Calculated properties

Q: What does HSE06 give for C on Si's site next to a vacancy of Si in 3C-SiC (space group F-43m) (3C polytype, charge -1, spin 3/2, about Cs symmetry) (remark: such values missed their lab check; not corrected for spin contamination; values under 150 MHz may be the supercell's)?
A: The spin-spin contribution to the zero-field splitting D is -376 MHz and the magnitude of the spin-spin contribution to the fine-structure parameter E is 103 MHz.

Task: estimate the PBEsol on HSE06 geometries result for N-site C paired with Al-site Mg (C_N–Mg_Al) in w-aluminum nitride (charge 0, spin 1, about Cs symmetry) (remark: such values missed their lab check; the ground state is unsure; not corrected for spin contamination).
Answer: spin-spin contribution to the zero-field splitting D 12678 MHz and magnitude of the spin-spin contribution to the fine-structure parameter E 169 MHz

Task: estimate the r2SCAN on HSE06 geometries result for Mg at a substitutional site paired with a vacancy (Mg_C–Vac_C) in cubic diamond (carbon) (charge -1, spin 3/2, about C2h symmetry) (remark: such values missed their lab check; the ground state is unsure; not corrected for spin contamination; values under 150 MHz may be the supercell's).
Answer: spin-spin contribution to the zero-field splitting D 568 MHz and magnitude of the spin-spin contribution to the fine-structure parameter E 1 MHz